According to r2SCAN on r2SCAN+rVV10 geometries, the adsorbed product of the step N2H4 → NH2* + NH2* (N2H4 dissociates at its N-N bond) on bare Ru(0001) (coverage 0.99 per nm²) (remark: the product may have lower forms) has a work function after adsorption of 4.20 eV. At the r2SCAN on r2SCAN+rVV10 geometries level, intact adsorbed W(CO)6 on adsorbate-free Mo (110) facet (adsorbate coverage of 0.89 per nm²) (remark: partly dissociated, with a bond stretched by over 18%) shows a work function after adsorption of 5.02 eV.